## Ba2Bi2Mg (C2/c), magnesium-site gold, 1-in-6 replacement
HSE results
remark: doubtful: it includes the strain energy of another functional's geometry
energy of substitution: 1.01 eV

## Co2NiPt (I4/mmm), (100) surface plane, d_slab = 7.2 Å
GGA-PBEsol results
E_surf: 2.65 J/m2

## lead tetroxide (Pb3O4) (P42/mbc), lead-site chromium (6-fold site), 1-in-12 replacement
r2SCAN+rVV10 results
energy of substitution: -2.93 eV

## rhombohedral perovskite potassium niobium oxide, niobium-site germanium, 1-in-7 replacement
r²SCAN results
lattice parameter a: 5.617 angstrom
cell parameter along the c axis: 6.878 angstrom
mean distance between the dopant and its 6 nearest neighbours: 1.921 angstrom
ΔV_atom/V_atom: -3.719 %

## TiNiCu4Al2 (Pmmm), neutral Ni-on-Ti antisite, 32-atom cell, from the pure elements
LDA results
remark: doubtful: it includes the strain energy of another functional's geometry
formation energy: 0.38 eV

## K2PdSe2 (Immm), neutral selenium vacancy, 35-atom cell, μ_i = μ_i(pure element)
GGA-PBEsol results
remark: doubtful: it relaxed to a cell whose proportions differ from the given one's by over 8%
formation energy: 2.41 eV

## O5Ru2 (C2/c), oxygen-site fluorine (site 2 of 3), 1-in-20 replacement
SevenNet-0 (machine-learned potential) results
energy of substitution: -1.29 eV

## IrNb8 (Fmmm), neutral antisite niobium on the iridium sublattice, in the niobium-rich limit, using a cell of 36 atoms
PET-OMat-S (machine-learned potential) results
formation energy: -0.24 eV

## N6TaTi2Zr3 (C2/m), (010) surface plane, d_slab = 9.4 Å
r2SCAN+SOC results
remark: doubtful: it includes the strain energy of another functional's geometry
E_surf: 2.55 J/m2

## CaCo6As4 (P-6m2), Ir substituting for Co (11-fold site), 1 in 18
GGA-PBEsol results
remark: doubtful: the cells may be in different spin or electronic states, so their differences needn't come from the stated change
energy of substitution: 0.18 eV

## C2Hf3N2Zr5 (C2)
r²SCAN results
formation enthalpy: -1.08 eV/atom

## Hf2RuAu6 (C2/m), (001) surface, 12.4 Å film
r2SCAN+SOC results
remark: doubtful: it includes the strain energy of another functional's geometry
E_surf: 1.54 J/m2

## Sb2SeTe2 (P-1), neutral tellurium vacancy (site 1 of 3), 30-atom cell, μ_i = μ_i(pure element)
SevenNet-l3i5+D3(BJ) (machine-learned potential) results
formation energy: 1.08 eV

## CuEuSb (P63/mmc), neutral antimony self-interstitial, 24-atom supercell
GGA-PBEsol results
cell spin magnetic moment: 55.03 Bohr magnetons
highest spin magnetic moment among all atomic sites: 6.772 Bohr magnetons

## AgGaP2S6 (C2), 2D sheet, 1-layer slab
TASK results
computed electronic band gap: 2.24 eV

## GeP4SiZn2 (I-4)
GGA-PBEsol results
remark: doubtful
low-frequency dielectric constant: 13.2